Simulation summary

Carbon replacing arsenic in cubic gallium monoarsenide was studied in DD-RSH-CAM, where its nearest-neighbour distance dNN of C (neighbour: Ga), charge -1 equals 2.06 Å and its displacement of C from the lattice site in charge state -1 equals 0.01 Å.

C on P's site in zinc-blende GaP (F-43m) was studied in DD-RSH-CAM, where its nearest-neighbour distance dNN of C (neighbour: Ga), charge -1 equals 2.04 Å and its displacement of C from the lattice site in charge state -1 equals 0.01 Å.